Calculated properties

compound  space group  system  theory  remark  theoretical bandgap energy [eV]  experiment
orthorhombic P3 S1 Sc4  Cmmm  (100) biaxial strain, ε = -1.6%  HSE06 hybrid DFT  -  0.00  -
tetragonal Cr1 Mo2 N2 Nb1  P4mm  (001) biaxial strain, ε = +1%  HSE06 hybrid DFT  doubtful  0.00  -
Bi2Te3  Fmm2  -  r2SCANh  -  0.99  Bi2Te3 (tellurobismuthite, R-3m): band gap = 0.15 eV
triclinic C10H8ClP3  P-1  -  DSH  -  3.83  -